[HSE06] monoclinic zirconia, F_O-F_i pair, charge -1, spin 1/2, on the O site with 3 Zr at a mean 2.09 Å, about C1 symmetry, nucleus: Zr with 7 O at 2.05 to 2.21 Å, 4.08 Å from the atom with the most spin (remark: not checked against measurements): ⁹¹Zr quadrupole coupling constant C_Q = -22.9 MHz, asymmetry of the EFG tensor = 0.39
[r2SCAN on HSE06 geometries] HfZrO4 [Pc], N on O's site next to Sr on Hf's site, polar orthorhombic phase, Hf and Zr in alternate (001) planes, charge +2, spin 1/2, on the O site with 2 Hf and 1 Zr at a mean 2.11 Å, about C1 symmetry, nucleus: Zr with 7 O at 2.05 to 2.44 Å, 3.3 Å from the atom with the most spin: ⁹¹Zr quadrupole coupling constant C_Q = -57.5 MHz, integrated spin magnetization in the atom's Voronoi volume = 0.007 electrons
[DD-PBE0 on HSE06 geometries] zirconium silicate (ZrSiO4) [I41/amd, No. 141], N_O-N_O pair, charge -1, spin 1/2, about C1 symmetry, nucleus: Zr with 7 O at 2.12 to 2.35 Å and 1 N at 2.19 Å, 4.77 Å from the atom with the most spin (remark: this charge is never the stable one): ⁹¹Zr quadrupole coupling constant C_Q = 20.1 MHz, integrated spin magnetization in the atom's Voronoi volume = 0.010 electrons